DFT results

Formula & Space group & Case & Functional & Remark & Result \\
\hline
orthorhombic Al2In2P3As & Fmm2 & - & r²SCAN & - & cell parameter a 8.089 angstrom; unit-cell edge length b 8.119 angstrom; length of lattice vector c 11.48 angstrom \\
orthorhombic SnHgSr & Cmc2_1 & - & r²SCAN & - & cell parameter a 4.930 angstrom; unit-cell edge length b 8.537 angstrom; length of lattice vector c 8.361 angstrom \\
monoclinic ScBaAsO5 & C2/c & V_As^{×}, calculated in a cell of 32 atoms & r²SCAN & - & net spin magnetic moment per cell 1 μ_B; largest single-site spin moment (m_max) 0.417 μ_B \\
orthorhombic CrTi3N4 & Pmmm & V_Cr^{×}, calculated in a cell of 32 atoms & r²SCAN & doubtful & net spin magnetic moment per cell 5.402 μ_B \\
NiPt3 & - & thin film exposing the (100) face, ≈8 Å thick, Ni → W substitution at the outermost Ni sites & r²SCAN & doubtful: a missing or small moment may come from starting with too little spin, or none & E_vac − EF 5.53 eV \\
Nb3VIr4 & I4/mmm & - & GGA-PBEsol & - & D(E) averaged from about 0.4 eV below to about 0.4 eV above EF 0.910 states/eV per atom; NbIr–VIr mixing energy (P4/mmm endmembers as reference) 20.83 meV atom⁻¹ \\
monoclinic IrPS3Se & C2/m & - & rVV10 & - & bulk modulus B0 40 GPa \\
tetragonal V2TiN & P4/nmm & (1 0 0)-oriented surface, 9.0 Å thick layer & r²SCAN & - & γ_surf 2.86 J m-2 \\